Simulation summary

BiY₄Te₃ (Cmmm, #65) by DFT-PBEsol -> density of electronic states g(E) within roughly 0.4 eV on either side of the Fermi level 0.504 states/eV per atom, relative energy vs. I4/mmm ordering 1.403 meV per atom
Eu₂O₂Se (P3̄m1, #164) by DFT-PBEsol -> volume per atom 18 Å3/atom
InHg₂CuS₄ (Cm, #8) by N12 -> theoretical band gap Eg 0.0 eV
Sn₈GePb₇ (P4̄, #81), (110) biaxial strain, ε = -1.6% by DFT-r2SCAN -> c-axis length 13.17 Å, density ρ 7.002 g/cc, average nearest-neighbor distance ⟨dNN⟩ 2.830 Å, distance from lead to the closest atom in its first coordination shell 2.759 Å, longest Pb–neighbour distance in the first coordination sphere 2.967 Å, strain perpendicular to the (110) plane 1.321 %
Sr2Mn4SnSi3 (Amm2) by DFT-HSE06 (remark: doubtful: it includes the strain energy of another functional's geometry) -> E_f -0.1 eV/atom
Li₂NaCs₂Br₅ (P1, #1) by DFT-PBEsol -> volume per atom 33 Å3/atom
CoI₃ (C2/m, #12), uniaxially strained by -1.6% along [010] by r2SCAN+rVV10 (remark: doubtful) -> harmonic average of the effective mass of holes over crystal directions 0.806 mₑ
beta-Li3N (P63/mmc) by RS-DDH -> theoretical band gap Eg 2.6 eV [lab value: Li3N (P6/mmm): band gap = 2.2 eV (300 K)]